{"formula": "barium lead titanium oxide (BaPbTi₂O₆)", "sg": "Amm2, No. 38", "case": "neutral vacant O site (site 4 of 4), vs. pure elements, 30 atoms/cell", "xc": "PBEsol", "ΔEf [eV]": 5.03}
{"formula": "Sn2Si4C5Ge", "sg": "P2", "case": "neutral C vacancy (site 2 of 3), 48-atom cell, from the pure elements", "xc": "r2SCAN+D3(BJ)-ATM", "ΔEf [eV]": 1.54}
{"formula": "Ti₂TaC₂N", "sg": "P3̄m1, No. 164", "case": "neutral vacant C site, vs. pure elements, 24 atoms/cell", "xc": "SevenNet-0 (machine-learned potential)", "ΔEf [eV]": 1.05}
{"formula": "intermetallic FeCo₃Al₂", "sg": "P4/mmm, No. 123", "case": "neutral vacant Co site (14-fold site), vs. pure elements, 24 atoms/cell", "xc": "r²SCAN", "remark": "doubtful", "ΔEf [eV]": 1.71}
{"formula": "ordered In₀.₆Ga₀.₄P₀.₄Sb₀.₆", "sg": "C2, No. 5", "case": "neutral vacant P site, vs. pure elements, 30 atoms/cell", "xc": "r²SCAN", "ΔEf [eV]": 2.78}
{"formula": "intermetallic Ti₆PtSn", "sg": "Pm3̄, No. 200", "case": "neutral vacant Pt site, vs. pure elements, 32 atoms/cell", "xc": "HSE06", "remark": "doubtful: it includes the strain energy of another functional's geometry", "ΔEf [eV]": 6.35}
{"formula": "potassium tantalum lead oxide (K₃Ta₂PbO₉)", "sg": "P3̄m1, No. 164", "case": "neutral Pb antisite on the Ta site, vs. pure elements, 30 atoms/cell", "xc": "TM", "remark": "doubtful: it includes the strain energy of another functional's geometry", "ΔEf [eV]": 9.80}
{"formula": "indium aluminum phosphide (In₄Al₃P₇)", "sg": "R3m, No. 160", "case": "neutral vacant Al site (site 2 of 3), vs. pure elements, 42 atoms/cell", "xc": "PBEsol", "remark": "doubtful: a label or description may not fit the structure that was computed", "ΔEf [eV]": 4.01}
{"formula": "ordered Sn₀.₁₂₅Ge₀.₈₇₅", "sg": "C2/m, No. 12", "case": "neutral Ge antisite on the Sn site, 32-atom simulation cell, Ge-rich chemical potentials", "xc": "r²SCAN", "ΔEf [eV]": 0.09}
{"formula": "intermetallic Hf₄MoPd₃", "sg": "P4/mmm, No. 123", "case": "neutral Mo antisite on the Hf site (8-fold site), vs. pure elements, 32 atoms/cell", "xc": "LDA", "remark": "doubtful: it includes the strain energy of another functional's geometry", "ΔEf [eV]": 1.86}
{"formula": "hafnium copper sulfide (Hf₄CuS₈)", "sg": "I4̄m2, No. 119", "case": "neutral vacant Hf site, vs. pure elements, 26 atoms/cell", "xc": "PBEsol", "ΔEf [eV]": 6.23}
{"formula": "titanium tantalum carbide (Ti₅TaC₅)", "sg": "P1̄, No. 2", "case": "neutral interstitial O, vs. pure elements, 33 atoms/cell", "xc": "PBEsol", "ΔEf [eV]": -5.59}